First-principles data

Compound	Space group	System	Functional	Result
TaRuIrCo	Pmmm	+0.8% uniaxial strain along [100]	PET-OMat-S (machine-learned potential)	cell volume per atom 14 Å³ per atom
Ge2SbAsTe5	P3m1	-0.8% (0001) biaxial strain	rev-vdW-DF2	energy difference ΔE with respect to the unstrained lattice 0.961 meV per atom; avg. in-plane stress (+ = tension) -0.676 GPa